[Boltzmann equation in the hybrid HSE06] BaLu2O4 (space group #63): relative coherence contribution to the lattice thermal conductivity at 300 K (HSE06) = 5.00 %, κL,max/κL,min at 300 K (HSE06, BTE) = 1.65, HSE06-BTE phonon thermal conductivity at 300 K, minimised over all directions = 5.62 W m-1 K-1, mean relative phonon linewidth at 300 K (HSE06) = 2.5 %, average lattice thermal conductivity at 300 K from the Boltzmann transport equation (HSE06) = 6.95 W m-1 K-1
[Boltzmann equation in the hybrid HSE06] Cu3O2Tl (space group #139): relative coherence contribution to the lattice thermal conductivity at 300 K (HSE06) = 34 %, κL,max/κL,min at 300 K (HSE06, BTE) = 1.80, HSE06-BTE phonon thermal conductivity at 300 K, minimised over all directions = 0.32 W m-1 K-1, mean relative phonon linewidth at 300 K (HSE06) = 4.6 %, average lattice thermal conductivity at 300 K from the Boltzmann transport equation (HSE06) = 0.49 W m-1 K-1
[Boltzmann equation in the hybrid HSE06] Y5Bi2O6F9 (space group Aem2): relative coherence contribution to the lattice thermal conductivity at 300 K (HSE06) = 56 %, mean relative phonon linewidth at 300 K (HSE06) = 7.0 %, average lattice thermal conductivity at 300 K from the Boltzmann transport equation (HSE06) = 1.30 W m-1 K-1
[Boltzmann equation in the hybrid HSE06] Cu3GeTa2NbO11 (space group C2221): relative coherence contribution to the lattice thermal conductivity at 300 K (HSE06) = 37 %, mean relative phonon linewidth at 300 K (HSE06) = 5.6 %, average lattice thermal conductivity at 300 K from the Boltzmann transport equation (HSE06) = 2.09 W m-1 K-1